Calculated properties

triclinic BaAuO₄ (No. 2) | LAK (remark: doubtful) | hole conductivity effective mass (directional harmonic mean) 2.451 m₀
cubic Na₄BaSr₃As₄ (No. 215) | DFT (r2SCAN) (remark: doubtful) | hole conductivity effective mass (directional harmonic mean) 1.653 m₀